{"compound": "hexagonal lanthanum oxide", "space_group": "P-3m1, no. 164", "system": "point defect V_{O}^× (4-fold site), in the lanthanum-rich limit, using a cell of 30 atoms", "method": "LDA", "remark": "doubtful: it includes the strain energy of another functional's geometry", "formation enthalpy [eV]": 0.9}
{"compound": "NiCuAl", "space_group": "P3m1, no. 156", "system": "point defect N_{i}^×, 27-site supercell, all Δμ = 0 relative to the elemental phases", "method": "MS2", "remark": "doubtful: it includes the strain energy of another functional's geometry", "formation enthalpy [eV]": 0.7}
{"compound": "GaAlP2", "space_group": "P3m1", "system": "neutral P-on-Ga antisite, 36-atom cell, from the pure elements", "method": "PBE+D3(BJ)", "remark": "doubtful: it includes the strain energy of another functional's geometry", "formation enthalpy [eV]": 2.5}
{"compound": "In3GaSe2S2", "space_group": "P3m1, no. 156", "system": "point defect V_{S}^× (site 1 of 2), 32-site supercell, all Δμ = 0 relative to the elemental phases", "method": "PBE+D3(BJ)", "formation enthalpy [eV]": 2.5}
{"compound": "KMgAs", "space_group": "Pmmn", "system": "neutral Mg vacancy, under -3% of biaxial strain in the (100) plane (on the ordered crystal's own axes), 24-atom cell, from the pure elements", "method": "PBE", "formation enthalpy [eV]": 3.0}
{"compound": "3C-SiC", "space_group": "F-43m", "system": "neutral F interstitial, 54-atom cell, Si-rich", "method": "PBEsol", "remark": "doubtful: it includes the strain energy of another functional's geometry", "formation enthalpy [eV]": 2.5}
{"compound": "K3NbO8", "space_group": "I-42m, no. 121", "system": "point defect V_{K}^× (12-fold site), 24-site supercell, all Δμ = 0 relative to the elemental phases", "method": "AM05", "remark": "doubtful: it includes the strain energy of another functional's geometry", "formation enthalpy [eV]": 4.0}
{"compound": "GeBiSbTe4", "space_group": "R3m, no. 160", "system": "point defect Sb_{i}^×, 28-site supercell, all Δμ = 0 relative to the elemental phases", "method": "LDA", "remark": "doubtful: it includes the strain energy of another functional's geometry", "formation enthalpy [eV]": 2.1}